Calculated properties

Crystal	Space group	System	Functional	Remark	Result	experiment
cadmium hafnium nitride (CdHfN2)	No. 166	-	r²SCANh	-	magnetic moment per atom 0.00 Bohr magnetons per atom	-
silver palladium oxide (Ag2PdO3)	No. 12	(101)-oriented surface	r2SCAN	may be polar	surface formation energy 1.00 J/m²	-
cesium potassium oxide (Cs2K2O)	No. 63	wavelength: 633, thickness: 10	r2SCAN	-	polarization-dependent reflectance difference (633 nm) 4 points; mean absorption cross section per unit volume of a small sphere in water at wavelengths from 400 to 700 nm 26.7 μm² per μm³; mean absorption cross section per unit volume of a small sphere in water at wavelengths from 700 to 1350 nm 27.7 μm² per μm³; mean interband contribution to Im ε between 800 and 2500 nm 8.2	-
NbTeS4	No. 14	-	r2SCAN	-	ρ 3.59 g/cm³; energy relative to the most stable decomposition products 60 meV/atom; cohesive energy 3.98 eV per atom; density of states at the Fermi level 0.18 per eV per atom	-
VRhIn2Zn2O9	No. 63	-	r2SCAN	-	calculated minimum direct band gap 1.08 eV	-
lanthanum rhodium boride (LaRh3B2)	No. 191	-	r2SCAN	-	formation enthalpy -0.72 eV per atom	-
NaCl	P63/mmc	-	r2SCAN	-	ρ 2.19 g/cm³; cohesive energy 3.26 eV per atom	NaCl (Fm-3m): cohesive energy 3.2 eV per atom; NaCl (face-centred cubic, Fm-3m): density 2.16 g/cm³
FeNiB2	Pmn21	-	r2SCAN	-	bulk elastic modulus 246 GPa	-
scandium zirconium oxide (Sc2ZrO5)	No. 63	-	Slack's formula on r²SCAN's elastic constants	-	κ_L (Slack, 300 K) 6.0 W m⁻¹ K⁻¹	-
Sc2TiPt6Al3	I4/mmm	(103) surface	r2SCAN	-	WF 4.68 eV	-
CdAg2GeS4 (310) surface	No. 33	-	r2SCAN	perhaps lowered by a distortion	surface formation energy 0.33 J/m²	-
SmAl2C2	P-3m1	-	r2SCAN	4f moments left out	magnetic moment per atom 0.00 Bohr magnetons per atom	-